r²SCAN+rVV10 predicts that the etch step (*O)2Si(OH)2 + HF(g) → (*O)SiF(OH)2 + *OH (HF breaking the Si-O back bond; once the site has reacted with 1 H2O) on SiO2 (amorphous, OH surface density 4.1/nm²) (at the Si that starts bonded to O at 1.61, O at 1.63, O at 1.63 and O at 1.63 Å, whose 1.63 Å bond breaks, 1.45 nm² cell) (remark: one patch of a glass that a learned potential made; one site of one small amorphous model; the surface is metastable, as it has a lower form; charges from the smooth valence density) has a total Bader charge of the atoms that came from the gas (with the products adsorbed) of -0.17 e.

r²SCAN+rVV10 gives the etch step (*N)2(*NH)Si(OH) + HF(g) → (*N)2SiF(OH)···*NH2 (HF adding across the Si-N back bond (to *NH), with a neighbouring group of the surface as the proton's relay) on β-Si3N4(0001) with 6.0 OH and 6.0 NH per nm² (1.50 nm² cell) (remark: the surface is metastable, as it has a lower form; charges from the smooth valence density) a total Bader charge of the atoms that came from the gas (with the products adsorbed) of -0.22 e.